When PbMnO(BO3) [Pnma] is calculated with r²SCAN+U, the shear modulus is 31.6 GPa, the Young's modulus is 81.5 GPa, the Poisson ratio is 0.29, the density is 6.40 g/cm³, the hydrostatic bulk modulus is 48.9 GPa and the universal anisotropy index is 4.6. When the sodium rhenium bromide NaReBr6 [C2/m] is calculated with r²SCAN+rVV10, the field gradient Vzz (Na) is 1.04 ×10²¹ V/m², the field gradient's asymmetry (Na) is 0.45, the quadrupole coupling size (Na) is 2.61 MHz, the highest NQR line (Na) is 1.35 MHz, the field gradient Vzz (Re) is 7.92 ×10²¹ V/m² and the field gradient's asymmetry (Re) is 0.45. We ran r2SCAN meta-GGA on YFe6Al6 intermetallic [Immm] and found that its resistivity times mean free path along worst axis is 30.6 ×10⁻¹⁶ Ω m² and its spin polarisation of current is 51 %. When NpSe2Cl2 [C2/m] is calculated with r²SCAN+rVV10, the energy above hull is 73 meV/atom, the cohesive energy is 4.20 eV/atom, the density is 5.54 g/cm³ and the formation energy with spin-orbit coupling is -1.595 eV/atom. When the zirconium iridium silicide Zr2IrSi2 [P4/mbm] is calculated with r2SCAN meta-GGA, the mean Bader charge (Zr) is 1.47 e, the mean Bader charge (Ir) is -1.95 e and the mean Bader charge (Si) is -0.50 e. When Sc4Pt9Al24 intermetallic [P-1] is calculated with r2SCAN meta-GGA, the volume is 16 Å³ per atom. We ran r²SCAN+rVV10 on Ti5P2Te4 [R-3m] and found that its formation energy is -1.0 eV per atom. We ran r2SCAN meta-GGA on Ba2F5 [Ibam] and found that its plasma frequency is 1.80 eV, its rms Fermi velocity is 4.04 ×10⁵ m/s, its resistivity times mean free path is 61.9 ×10⁻¹⁶ Ω m², its lowest plasma frequency is 0.10 eV, its highest plasma frequency is 3.10 eV and its resistivity times mean free path along best axis is 20.8 ×10⁻¹⁶ Ω m². We ran r²SCAN+rVV10 on the rubidium gallium selenide Rb3GaSe3 [C2/m] and found that its formation energy is -1.3 eV per atom. We ran r2SCAN meta-GGA on SrNiPdGa intermetallic [R3m] and found that its absorption of a small sphere in water (400 to 700 nm) is 25 μm²/μm³ and its absorption of a small sphere in water (700 to 1350 nm) is 6.1 μm²/μm³. We ran r2SCAN meta-GGA on the palladium tin selenide Pd5SnSe [P4/mmm] and found that its resistivity times mean free path along worst axis is 12.6 ×10⁻¹⁶ Ω m². We ran HSE06 hybrid DFT on phenakite-type Be2GeO4 and found that its calculated least direct gap is 6.22 eV and its calculated band gap with spin-orbit coupling is 6.22 eV. We ran r2SCAN meta-GGA on the platinum chromium oxide PtCrO4 [I4_1md] and found that its magnetisation is 0.38 T and its spin polarisation at Fermi level is 100 %. When Na2TlUCl6 [R3] is calculated with HSE06 hybrid DFT, the sizes of the largest moments within atomic spheres (U) is 2.72 μB. We ran r2SCAN meta-GGA on the Mössbauer signal from 119Sn nuclei in strontium chromium tin oxide Sr2CrSnO6 [C2/m] and found that its isomer shift against CaSnO3 or SnO2 (Sn) is 0.03 mm/s, its quadrupole splitting (Sn) is 0.41 mm/s, its field gradient Vzz (Sn) is -4.96 ×10²¹ V/m² and its field gradient's asymmetry (Sn) is 0.19. When Dy(OH)2Cl [P2_1/m] is calculated with r²SCAN+rVV10, the bulk over shear modulus is 2.01, the longitudinal sound speed is 4.11 km/s, the transverse sound speed is 2.24 km/s, the mean sound speed is 2.50 km/s, the Debye temperature is 330 K and the minimum lattice thermal conductivity is 0.94 W/(m K).